NaPoSe<sub>2</sub> (#141), (101) facet, 10.7 Å film / r2SCAN+D3(BJ)+SOC / D(E) averaged from about 0.2 eV below to about 0.2 eV above E<sub>F</sub>: 0.201 states/eV per atom
NiCuSn<sub>2</sub> (#164), Al substituting for Sn, 1 in 18 / BEEF-vdW / D(E) averaged from about 0.4 eV below to about 0.4 eV above E<sub>F</sub>: 0.403 states/eV per atom
Ti<sub>3</sub>Ir<sub>2</sub>In<sub>3</sub> (#189) / PET-MAD-S 1.6 (machine-learned potential) / Voigt–Reuss–Hill shear modulus: 63.48 GPa / Young's modulus (Voigt–Reuss–Hill average): 165.2 GPa / elastic stiffness constant C<sub>11</sub>: 218.9 GPa / elastic stiffness constant C<sub>12</sub>: 113.0 GPa / elastic stiffness constant C<sub>13</sub>: 86.93 GPa / elastic stiffness constant C<sub>33</sub>: 238.3 GPa
Fe<sub>2</sub>Ni<sub>3</sub>Al<sub>3</sub> (#38) / r2SCAN meta-GGA (remark: doubtful) / speed of sound (shear waves, polycrystal): 3.667 km/s / Debye temperature from elastic constants: 534.6 K
PdAu3In3Sn3 (P3m1), neutral Sn vacancy (4-fold site), 30-atom cell, from the pure elements / DFT (PBEsol) / defect formation energy: 1.3 eV
Hf<sub>4</sub>C<sub>3</sub>N, (110) surface slab, about 11 Å thick ({100} on the underlying cubic axes), with Ge for the outermost C / EV93 / D(E) averaged from about 0.2 eV below to about 0.2 eV above E<sub>F</sub>: 0.317 states/eV per atom
Au<sub>2</sub>AgZn (#123), (110) facet, 6.3 Å film / DFT (PBEsol) (remark: doubtful) / WF: 4.6 eV
TaRh<sub>2</sub>Al (#123) / r2SCAN+SOC / D(E) averaged from about 0.2 eV below to about 0.2 eV above E<sub>F</sub>: 0.484 states/eV per atom / mean Fermi velocity ⟨v<sub>F</sub>⟩: 6.078 10⁵ m/s
InTaOBr<sub>4</sub> (#1), neutral H in an interstitial position, 28-atom cell / r2SCAN+rVV10 / largest host-atom relaxation distance: 0.390 Å
ZrNbRuC (#187), (11-20) facet, 6.2 Å film / r2SCAN meta-GGA / D(E) averaged from about 0.2 eV below to about 0.2 eV above E<sub>F</sub>: 0.553 states/eV per atom
perovskite YGaO3 (Pnma), (001) surface, 10.5 Å film / GAM (remark: doubtful: it includes the strain energy of another functional's geometry) / surface energy σ: 1.2 J/m²
Ba<sub>3</sub>Ca (#187), (11-20) facet, 6.3 Å film / DFT (PBEsol) (remark: doubtful: a label or description may not fit the structure that was computed) / D(E) averaged from about 0.2 eV below to about 0.2 eV above E<sub>F</sub>: 1.638 states/eV per atom
HfTi<sub>4</sub>Te<sub>10</sub> (#164), neutral antisite Ti on the Te sublattice (site 4 of 5), 45-atom cell, from the pure elements / r2SCAN+D3(BJ)-ATM (remark: doubtful: it includes the strain energy of another functional's geometry) / defect formation energy: 3.5 eV
Pd<sub>6</sub>SiSb<sub>2</sub> (#189) / r2SCAN+SOC / D(E) averaged from about 0.2 eV below to about 0.2 eV above E<sub>F</sub>: 0.397 states/eV per atom
ZnP<sub>2</sub>O<sub>4</sub>H<sub>4</sub> (#51), F substituting for O (2-fold site), 1 in 16 / r2SCAN+rVV10 / ΔE<sub>sub</sub>: 2.3 eV
CaBi<sub>2</sub>O<sub>6</sub> (#162), (11-20) facet, 5.5 Å film / HISS / electron affinity χ: 5.9 eV
SrPb<sub>4</sub>Se<sub>5</sub> (#71), (010) facet, 6.1 Å film / HSE06 hybrid DFT / computed E<sub>g</sub>: 1.8 eV
La<sub>2</sub>VAsO<sub>8</sub> (#119) / DFT (PBEsol) / photon energy at which the absorption coefficient reaches 10 μm⁻¹: 3.851 eV / 589 nm reflectivity: 12.85 % / n(589 nm): 2.117 / extinction coefficient at 589 nm: 0.000 / n(193 nm): 2.302 / extinction coefficient at 193 nm: 1.025
Fe<sub>4</sub>Al<sub>3</sub>Si (#123), (110) facet, 7.9 Å film / r2SCAN meta-GGA / D(E) averaged from about 0.2 eV below to about 0.2 eV above E<sub>F</sub>: 0.596 states/eV per atom / spin polarization near the Fermi level: -37.87 % / maximum site-projected spin moment: 2.483 μB
NbRhAl<sub>2</sub> (#123), (110) facet, 6.2 Å film / HSE06 hybrid DFT / WF: 4.4 eV
HfZrSe<sub>3</sub>Te (#12), two-dimensional crystal, 1 layer / HSE06+D3 / computed E<sub>g</sub>: 0.7 eV
Y2Pd3RhGe4 (P-4m2), neutral Pd vacancy (5-fold site), 40-atom cell / TM / D(E) averaged from about 0.4 eV below to about 0.4 eV above E<sub>F</sub>: 0.511 states/eV per atom
LaPdCuSn<sub>2</sub> (#129), (100) facet, 4.5 Å film / r2SCAN+rVV10 / WF: 4.2 eV
TaNb<sub>7</sub>P<sub>8</sub> (#38), neutral vacant Nb site (site 3 of 5), 32-atom cell / r2SCAN meta-GGA / mean outward relaxation of the nearest neighbours around the defect: -0.013 Å / largest host-atom relaxation distance: 0.065 Å